Simulation summary

[PBE] Ga4B3P7 in Cm, uniaxial strain ∥ [001]: +1.5%: unit-cell parameter a = 15.85 Å, lattice parameter b = 3.558 Å, c lattice constant = 8.961 Å, crystal density = 3.765 g/cc, ⟨dNN⟩ = 2.120 Å, shortest Ga nearest-neighbour distance = 2.290 Å
[PBE+U] rhombohedral BiFeO3 in R3c, +1.5% biaxial strain in the (0001) plane, other dimensions held: total magnetic moment per atom = 0.00 Bohr magnetons per atom [experimental value: BiFeO3 (perovskite): saturation moment per atom = 0.01 μB (in a saturating field, 5 K, weak ferromagnetism of canted antiferromagnet, epitaxial film, SQUID magnetometry)]